Formula	Symmetry	Method	Result	measured
potassium palladium chromium fluoride (KPdCrF$_{6}$)	F$\bar{4}$3m	r²SCAN+U+rVV10	largest local moment 2.47 Bohr magnetons; J$_{s}$ 0.44 T; FM stabilisation energy against the most favourable competing order 24 meV per magnetic atom	-
quadruple perovskite SrCu$_{3}$Fe$_{4}$O$_{12}$	-	r2SCAN	largest local moment 3.16 Bohr magnetons; J$_{s}$ 0.79 T; absolute spin polarisation at the Fermi level 77 %	-
Mn$_{3}$Co$_{3}$BP$_{2}$	P$\bar{6}$2m	r2SCAN	largest local moment 3.07 Bohr magnetons; J$_{s}$ 1.43 T; absolute spin polarisation at the Fermi level 56 %; FM stabilisation energy against the most favourable competing order 62 meV per magnetic atom	-
PdBF7	P21	r2SCAN	largest local moment 0.11 Bohr magnetons; J$_{s}$ 0.02 T; absolute spin polarisation at the Fermi level 41 %; FM stabilisation energy against the most favourable competing order 7 meV per magnetic atom	-
U$_{5}$SiSb$_{3}$	P6$_{3}$/mcm	PBE	largest local moment 2.32 Bohr magnetons; J$_{s}$ 0.68 T; absolute spin polarisation at the Fermi level 74 %; FM stabilisation energy against the most favourable competing order 10 meV per magnetic atom	-
KNi2TeO6	Ama2	r²SCAN+rVV10	largest local moment 1.62 Bohr magnetons; J$_{s}$ 0.00 T; FM stabilisation energy against the most favourable competing order -3 meV per magnetic atom	-
Sr2Fe2O5	Pmc21	r2SCAN	largest local moment 3.74 Bohr magnetons; J$_{s}$ 0.00 T; FM stabilisation energy against the most favourable competing order -285 meV per magnetic atom	Sr2Fe2O5 (Pnma): ordered moment = 4.5 μB (for Fe, 77 K)
cesium sodium europium bromide (Cs$_{2}$NaEuBr$_{6}$)	Fm$\bar{3}$m	PBE	largest local moment 6.31 Bohr magnetons; J$_{s}$ 0.18 T; absolute spin polarisation at the Fermi level 100 %; FM stabilisation energy against the most favourable competing order 14 meV per magnetic atom	-
Ba2CrWO6	Fm-3m	r2SCAN	largest local moment 2.21 Bohr magnetons; J$_{s}$ 0.18 T; absolute spin polarisation at the Fermi level 100 %; FM stabilisation energy against the most favourable competing order 196.5 meV per magnetic atom	-
lithium aluminum vanadium fluoride (LiAlVF$_{6}$)	P312	r²SCAN+U	largest local moment 2.28 Bohr magnetons; J$_{s}$ 0.00 T; FM stabilisation energy against the most favourable competing order -1.2 meV per magnetic atom	-
sodium manganese chloride (Na$_{2}$Mn$_{2}$Cl$_{7}$)	C2/m	r²SCANh	largest local moment 4.11 Bohr magnetons; J$_{s}$ 0.40 T; FM stabilisation energy against the most favourable competing order 0.0 meV per magnetic atom	-
W2Ni3Si	R-3m	r2SCAN	largest local moment 0.40 Bohr magnetons; J$_{s}$ 0.21 T; absolute spin polarisation at the Fermi level 6 %; FM stabilisation energy against the most favourable competing order 5 meV per magnetic atom	-
chromium titanium selenide (Cr$_{2}$TiSe$_{4}$)	C2/m	r2SCAN	largest local moment 3.16 Bohr magnetons; J$_{s}$ 0.66 T; absolute spin polarisation at the Fermi level 100 %; FM stabilisation energy against the most favourable competing order 28 meV per magnetic atom	-
intermetallic TiPd	Cmcm	r2SCAN	largest local moment 0.31 Bohr magnetons; J$_{s}$ 0.00 T; absolute spin polarisation at the Fermi level 0.0 %; FM stabilisation energy against the most favourable competing order -5 meV per magnetic atom	-
GdMgZn	P-62m	PBE	largest local moment 7.09 Bohr magnetons; J$_{s}$ 1.25 T; absolute spin polarisation at the Fermi level 29 %; FM stabilisation energy against the most favourable competing order 15 meV per magnetic atom	-
manganese iron beryllium boride (Mn$_{3}$FeBeB$_{3}$)	Pm	r2SCAN	largest local moment 2.36 Bohr magnetons; J$_{s}$ 1.43 T; absolute spin polarisation at the Fermi level 28 %; FM stabilisation energy against the most favourable competing order 107 meV per magnetic atom	-